First-principles data

At the r2SCAN meta-GGA level, intermetallic Y5NiIn2 (space group Pbam) shows a field gradient Vzz (Ni) of 6.39 ×10²¹ V/m², a field gradient's asymmetry (Ni) of 0.39, a quadrupole coupling size (Ni) of 25.0 MHz, a highest NQR line (Ni) of 12.8 MHz, a field gradient Vzz (In) of 12.3 ×10²¹ V/m² and a field gradient's asymmetry (In) of 0.06.